A surface Y atom (bonded to 5 O, and to O of the adsorbate; 1.5 Å below the adsorbate-free surface's top heavy atom) beside reacted acetylacetone (enol) (split into C5H7O2 (on Y) and H (on O)) on hydroxylated bixbyite Y2O3(111), with 3.1 bridging OH per nm² (coverage 0.52 per nm²) was studied in PBEsol ΔSCF on r2SCAN+rVV10 geometries (remark: its lab check passed, but had no case like this; its calibration, in a metal, may not carry over; other products may be lower; less sure for a transition metal in a compound), where its Y 3d5/2 core-level binding energy (CLBE, from the surface's pre-adsorption vacuum level, aligned to one measured peak) equals 160.22 eV.